gamma-MoC (P-6m2)
functional: revPBE
density of states N(E) averaged over approximately E_F ± 0.2 eV: 0.210 states/eV per atom
Fermi velocity averaged over the Fermi surface: 5.662 10⁵ m/s
Drude ħω_p (rms average over x, y and z): 4.129 eV
bare in-plane plasma frequency ω_p,ab: 4.281 eV
bare c-axis plasma frequency ω_p,c: 3.807 eV
(ρλ)_avg over directions: 16.70 10⁻¹⁶ Ω m²